DFT results

ceria (cerium dioxide), substitutional Ba on the Ce site by DFT-HSE06 (remark: r2SCAN misplaces the host's 4f levels; the host's gap may be too narrow) -> E(2+/0) - E_VBM 1.20 eV, E_CBM - E(2+/0) 2.43 eV, E(0/2−) - E_VBM 1.39 eV, E_CBM - E(0/2−) 2.24 eV
diamond-cubic germanium (Fd3̄m, No. 227), Co interstitial by r2SCAN with HSE06 band edges (remark: an unsure finite-size correction; a lower state may be missing; spin-orbit coupling matters here, and is left out; less sure for a partly filled d or f shell; this method missed its lab check) -> E(1+/0) - E_VBM 0.54 eV, E_CBM - E(1+/0) 0.22 eV
cubic Sc2O3 (Ia-3), C on O's site by G0W0 from r2SCAN + r2SCAN relaxation energies (remark: the host's gap may be too narrow; not converged with the cell's size; not checked against measurements) -> E(1−/2−) - E_VBM 4.10 eV
c-silicon, vacancy, μ_tot(q = 0) = 0 μB, μ_tot(q = -1) = 1 μB by DD-r2SCAN (remark: the spin is unsure) -> E(0/1−) - E_VBM 0.72 eV, E_CBM - E(0/1−) 0.42 eV
ZnInGaO₄ (indium gallium zinc oxide) (R3m, No. 160), substitutional N on the O site, site 3a, first coordination shell 3 × Ga, average site–Ga distance 1.91 Å by r2SCAN with HSE06 band edges (remark: the host's gap may be too narrow; the carriers probably lie mostly on the host's atoms; this method missed its lab check) -> E(0/1−) - E_VBM 2.38 eV, E_CBM - E(0/1−) 0.65 eV
S adatom on a freestanding 2H-MoTe₂ monolayer by DFT-HSE06 (remark: the defect holds the carrier little better than the perfect sheet does; a charge is only barely stable; such values missed their lab check) -> E(0/1−) - E_VBM 1.50 eV, E_CBM - E(0/1−) 0.07 eV, ε(0/-1) − E_vac -3.71 eV
germanium interstitial in amorphous Si₃N₄, ground-state site in each structural model, averaged over models by DD-PBE0 on r2SCAN geometries (remark: not checked against measurements; a learned potential made the glass; the guest binds to a flaw of the glass in some cells; a charge between them is left out, as it didn't stay on the guest) -> E(4+/2+) - E_VBM 0.69 eV
4H-SiC (P63mc), Co on Si's site, on the hexagonal site of Si, net spin 4 μB at charge -1 and 3 μB at charge -2 by DFT-HSE06 (remark: the spin is unsure) -> E(1−/2−) - E_VBM 1.86 eV, E_CBM - E(1−/2−) 1.28 eV
N on Se's site in free-standing monolayer 2H-MoSe2 by r2SCAN+rVV10 (remark: such values missed their lab check) -> E(1+/0) - E_VBM -0.14 eV, E_CBM - E(1+/0) 1.71 eV, ε(+1/0) − E_vac -5.72 eV, E(0/1−) - E_VBM 0.78 eV, E_CBM - E(0/1−) 0.79 eV, ε(0/-1) − E_vac -4.80 eV
wurtzite AlN (P63mc), Y on Al's site next to a vacancy of Al, net spin 2 μB at charge -1 and 1 μB at charge -2, in a metastable form at charge -2 by DFT-HSE06 -> E(1−/2−) - E_VBM 2.43 eV, E_CBM - E(1−/2−) 3.16 eV
Nb on W's site in free-standing monolayer WSe2 (2H) under 2% biaxial tension by DFT-HSE06 (remark: depends on the cell's size; such values missed their lab check) -> E(1+/0) - E_VBM -0.22 eV, E_CBM - E(1+/0) 2.01 eV, ε(+1/0) − E_vac -5.78 eV
alpha-germanium selenide (Pnma, No. 62), substitutional In on the Ge site by r2SCAN+rVV10 with HSE06 band edges (remark: this method missed its lab check) -> E(0/1−) - E_VBM 0.33 eV, E_CBM - E(0/1−) 1.03 eV